DFT results

Formula & Symmetry & System & Theory & Remark & Result \\
\hline
gaseous Fe(mmp)3 & - & mmp: 1-methoxy-2-methyl-2-propoxo & ωB97M-V//PBE0-D3(BJ) & - & energy of the quartet relative to the sextet 51.4 kJ/mol \\
amorphous SiOCN (hydrogen content 11 at.%, cell composition Si$_{40}$O$_{40}$N$_{18}$C$_{10}$H$_{14}$) & - & reaction Si-O + HF → Si-F + H-O of one molecule with one Si-O bond, product state for one 1.63 Å Si–O bond chosen for a low-energy transition state, attacked Si bonded to 4 O, leaving O bonded to 2 Si with a bond angle of 144° & r²SCAN+rVV10 & the glass is a bond-switching model & distance between the attacked Si and the leaving O 2.85 angstrom; distance of the molecule's fluorine atom from the attacked silicon atom 1.59 angstrom; distance between the F of the molecule and the transferred H 2.59 angstrom; distance d(O–H) between the leaving and transferred atoms 0.97 angstrom \\
amorphous mixed oxide of indium, gallium and zinc in the atomic proportions 2:1:2 & - & O atom (bonded to 2 In and 2 Ga; 2.94 Å from the defect) at an O vacancy holding two H (charge +2; as one H on metal and a hydroxyl; the missing O was bonded to 1 In, 1 Ga and 2 Zn; nearest metals Zn at 1.8 Å, Zn at 2.0 Å, Ga at 2.2 Å, In at 2.9 Å and Zn at 3.3 Å) & HSE06 on r²SCAN geometries & such values missed their lab check; a learned potential made the glass; the sign means little, as η is near 1 & ¹⁷O quadrupolar coupling constant C_Q 1.27 MHz \\
amorphous In-Ga-Zn oxide (In:Ga:Zn = 2:2:1) & - & In atom (bonded to 5 O at 2.09 to 2.27 Å) (the higher in coupling of 2 such), defect-free, quenched sample 7 & LAK on r²SCAN geometries & such values missed their lab check, which had only other elements; a learned potential made the glass & ¹¹⁵In nuclear quadrupole coupling constant (C_Q) 323 MHz \\
amorphous mixed oxide of indium, gallium and zinc in the atomic proportions 10:1:1 & - & O atom (bonded to 3 In at 2.06 to 2.10 Å), quenched, defect-free, sample ID 1 & DFT-r2SCAN & such values missed their lab check; a learned potential made the glass & ¹⁷O quadrupolar coupling constant C_Q 5.62 MHz; quadrupolar asymmetry 0.44 \\
HfO2/nitrided SiO2 on Si(001) & - & mean line of the regular O atoms inside the amorphous SiO2 on the channel's upper face in a stack & PBEsol on HSE06 geometries & one small model of the interface & std. dev. over atoms of the initial-state O 1s BE shift 0.22 eV \\
orthorhombic RhSi & Pnma, orthorhombic & native Rh interstitial & RPBE & not checked against measurements & effective defect formation energy in the stoichiometric compound at 300 °C 3.01 eV \\
β-Si$_3$N$_4$(0001) with Cl and NH coverages of 6.0 and 6.0 nm⁻² & - & etch step (*N)2(*NH)SiCl + HF(g) + HF(g) → (*N)2(*NH)SiF + HCl(g) + HF(g) (HF replacing Cl, with a second HF as the proton's relay), 1.50 nm² surface cell & r²SCAN+rVV10 & not checked against measurements & co-adsorption energy of the two reactant molecules (negative if bound) -0.61 eV; reaction energy from separated reactants to separated products -0.63 eV; reaction energy ΔE$_r$ (free reactants to adsorbed products, desorption excluded) -1.13 eV; E(both gaseous products desorbed) − E(both adsorbed) 0.50 eV \\
isolated neutral O–S atom pair & - & lowest-energy state found, classical scattering from the repulsive branch, as a function of c.m. collision energy & scalar-relativistic CCSD(T) & not checked against measurements & momentum-transfer cross section at 100 eV 1.99 Å²; momentum-transfer cross section at 300 eV 1.17 Å²; momentum-transfer cross section at 1000 eV 0.484 Å²; momentum-transfer cross section at 3000 eV 0.192 Å² \\
wurtzite ZnO & P63mc & F on O's site, in its lowest form at each charge & DFT-r2SCAN & not checked against measurements & lowest principal value of the defect elastic dipole, q = +1, Fermi energy at the valence-band maximum (expansion positive) 4.9 eV; elastic dipole tensor, middle principal component, q = +1, E$_F$ at VBM, positive if the defect expands the lattice 6.1 eV; largest principal value of the elastic dipole tensor in charge state +1 with the Fermi level at the VBM (positive for lattice expansion) 6.1 eV \\
inverse spinel SnZn$_2$O$_4$ & P4$_1$22, tetragonal & interstitial K atom, under the most favourable growth conditions for the dopant, Δμ_K = -1.5 eV relative to the elemental phase & r²SCAN with HSE06 band edges & a lower state may be missing; not checked against measurements & formation energy E$_f$ of the defect with charge +1 for a Fermi level at the top of the valence band 0.80 eV; defect formation energy at mid-gap 2.43 eV \\
aq. H$_2$O$_2$ oxidation of GaCl$_2$(H$_2$O)-AsH$_2$ (Ga-As bond, GaAs cluster model) & - & reactants plus 3 explicit H2O, etchant conc. 1 M, multistep oxidative route & ωB97M-V/SMD//B3LYP-D4 & this method missed its lab check; includes the metal's uptake of water; the metal may hold too few waters & electronic complexation energy (reactant complex minus separated reactants) -48.2 kJ mol⁻¹; electronic energy of the intermediate relative to the separated reactants (with the bond whole and no new group other than water on the metal after the oxidant has split) -337.0 kJ/mol; electronic energy change from the isolated reactants to transition state 2 (Ga-As bond dissociation) -325.6 kJ mol⁻¹; electronic energy of the post-reactive complex measured from the reactants at infinite separation -367.1 kJ mol⁻¹ \\
missing O atom with F added, near the boundary of amorphous Al$_2$O$_3$ on amorphous SiO$_2$ & - & 0.6 Å from interface 1 on the amorphous Al$_2$O$_3$ side & DFT-r2SCAN & one site in one model; a metastable level in HSE06; includes a wider rearrangement of the stack; the same calculation in HSE06 missed its lab check & Fermi level above the amorphous Al$_2$O$_3$ VBM at which charge states 0 and -1 have equal formation energy 2.90 eV \\
interstitial Li at the 180° domain wall on (010) in polar orthorhombic (Pca21) Hf0.5Zr0.5O2 & - & Pbca-type DW (tetragonal-mode reversal, no polar-layer shift), alternating (001) cation planes, charge state +1, defect site (0, 0, 0.5) of the nonpolar parent, 53 Å² of DW per defect & r²SCAN on r²SCAN+rVV10 geometries & not checked against measurements; uncorrected for its images' field, which can attract the wall & defect binding energy at the domain wall, where positive values favor binding -0.002 eV; absolute domain-to-domain energy difference of the defect 0.000 eV \\
a free-standing (011) film of 8 cation layers cut from polar orthorhombic (Pca21) ZrO2 & - & polar axis c, 1×2 cell, with 3 × (F⁻ added on the positive face and O replaced by F on the negative face) per 76 Å² cell & r²SCAN+rVV10 & not checked against measurements; it may have no barrier to the lower form; only metastable; the k-mesh can miss a band edge & ionization energy at the positive polar face 7.30 eV; VBM depth below the vacuum level of the negative polar face 6.87 eV; electron affinity (EA) on the face with positive polarisation charge 3.33 eV; EA (negative polar face) 2.90 eV; calculated E$_g$ (counting any surface states) 3.96 eV \\
AlHCl₂(a) → AlCl₂(a) + H(a) on the Rh(111) facet & - & - & RPBE//rev-vdW-DF2 & this method puts whole depositions too far uphill & reaction energy with each species adsorbed separately -0.03 eV \\